Computed values

LaAg2BiS4 in P2/m, hole carriers
functional: HSE06 with spin–orbit coupling
Seebeck coefficient at 900 K (doping 1e+18 per cm³): 652 μV/K
Seebeck coefficient at 900 K (doping 1e+19 per cm³): 475 μV/K
Seebeck coefficient at 900 K (doping 1e+20 per cm³): 282 μV/K
Seebeck coefficient at 900 K (doping 1e+21 per cm³): 102 μV/K